Q: What does r²SCAN+rVV10 give for initially bare amorphous-phase Al2O3 with 9.9 × 10¹⁴ S atoms/cm² incorporated in place of O (surface area of 1.11 nm² per cell) (remark: a rebuilt layer, which a real surface needn't reach; one patch of a glass that a learned potential made; the slab may be too thin)?
A: The Bader charge before modification (mean), lifted surface Al bonded to 3 added S is 2.58 e, the mean net Bader charge after modification, lifted surface Al atoms bonded to 3 added S atoms is 2.43 e, the d_avg of uncleaved aluminum–oxygen back bonds before the surface is modified (surface Al subsequently raised and coordinated by 3 added S) is 1.865 Å and the ⟨d(Al–O)⟩ after modification (unbroken back bonds, lifted surface Al bound to 3 added S) is 1.845 Å.